Simulation summary

monoclinic Cd2Sn2Bi3P in C2 | r²SCAN+rVV10 | bulk modulus: 39 GPa
tetragonal CdMnAl4S8 in P-4 | r²SCAN+rVV10 | net magnetic moment: 0.0 μB per atom
hexagonal In2AlN3 in P63mc | DFT-r2SCAN | static dielectric constant: 11
CuNi3O6 in P-1 | r²SCANh | volume: 10 Å³ per atom
cubic Ti3Cu3O in Fd-3m | r²SCAN, with independent particles | film's extinction coefficient k at 193 nm: 1.92 | film's refractive index n at 193 nm: 1.04 | thickness for an optical density of 3 at 193 nm: 59 nm
orthorhombic Zr3MoN6 in Cmc21 | TASK | calculated excess of the least direct gap over the band gap in TASK: 0.21 eV
brookite TiO2 in Pbca | DFT-r2SCAN | net magnetic moment: 0.0 μB per atom
orthorhombic Na3Cd11(001) slab in Immm | r²SCAN+rVV10 | surface energy: 0.7 J/m²
tetragonal LaAu2AlGe in P4/nmm | DFT-r2SCAN | bulk modulus: 104 GPa
tetragonal Ba3Mo2O7 in I4/mmm | PBE0 | formation energy: -2.5 eV per atom
CdGa4Bi4S in R3m | Boltzmann equation in r²SCAN+rVV10 | mean width of the phonons, as a share of their frequency, in r2SCAN with dispersion forces at 300 K: 1.7 %
hemimorphite (Zn4Si2O7(OH)2·H2O) | DD-r²SCANH with spin-orbit coupling | excess of the least direct gap over the band gap by DD-r2SCANH: 0.25 eV